PET-OMat-S (machine-learned potential) predicts that TaIrRhZn (I-4m2) has a formation energy per atom of -0.58 eV per atom.